Computed values

MnMoTa2 [No. 123]; HSE; DOS near EF (about ±0.4 eV) 0.539 states/eV per atom
PdAu4In [C2/m], neutral In vacancy, 36-atom cell; r²SCAN; DOS near EF (about ±0.4 eV) 0.305 states/eV per atom
La4SbSe2Sn [No. 10]; MS1 (remark: doubtful); DOS near EF (about ±0.4 eV) 0.328 states/eV per atom
β-AuTi3 [No. 223]; rSCAN; DOS near EF (about ±0.4 eV) 1.006 states/eV per atom
Al5Co2Ti [No. 139], ruthenium atom occupying a cobalt lattice site (RuCo), 1 out of 8; TM; DOS near EF (about ±0.4 eV) 0.488 states/eV per atom
Bi2ClO4Tm [No. 123], neutral chlorine vacancy (VCl), 32 atoms per supercell; HSE (remark: doubtful: the run may have ended in a false, metastable or unconverged electronic or spin state); DOS near EF (about ±0.4 eV) 0.330 states/eV per atom; degree of spin polarisation around EF -94.36 %; cell spin magnetic moment 7.109 μB; maximum site-projected spin moment 1.765 μB
AsMo2P [No. 187]; N12; DOS near EF (about ±0.4 eV) 0.468 states/eV per atom
HfPtGe [P31m], neutral H interstitial, 27-atom cell; vdW-DF; DOS near EF (about ±0.4 eV) 0.338 states/eV per atom
uranium oxide telluride [No. 129]; HSE (remark: doubtful); DOS near EF (about ±0.4 eV) 0.058 states/eV per atom; degree of spin polarisation around EF 36.49 %
RhCo4 [P-6m2], Ru substituting for Rh, 25% Ru; HSE12s (remark: doubtful: the cell isn't fully relaxed); DOS near EF (about ±0.4 eV) 0.290 states/eV per atom; degree of spin polarisation around EF -8.65 %; cell spin magnetic moment 38.4 μB; maximum site-projected spin moment 2.539 μB
D022 tantalum trialuminide, palladium atom occupying a tantalum lattice site (PdTa), 1 out of 9; r²SCAN; DOS near EF (about ±0.4 eV) 0.195 states/eV per atom
Ge2Nb5Sb [No. 69], arsenic atom occupying an antimony lattice site (AsSb), 1 out of 4; r²SCAN; DOS near EF (about ±0.4 eV) 0.528 states/eV per atom
A15 Mo3Pt [No. 223], lead atom occupying a platinum lattice site (PbPt), 1 out of 8; r²SCAN+SOC; DOS near EF (about ±0.4 eV) 0.915 states/eV per atom
ZrNiGe [P4/nmm], As substituting for Ge, 1 in 8; HSE; DOS near EF (about ±0.4 eV) 0.327 states/eV per atom
MoSe4Ta [No. 51], sulfur atom occupying a selenium lattice site (SSe) (next to 2 Mo and 1 Ta), 1 out of 16; LDA; DOS near EF (about ±0.4 eV) 0.570 states/eV per atom
Mo3N4Ti [No. 194]; HSE12; DOS near EF (about ±0.4 eV) 0.348 states/eV per atom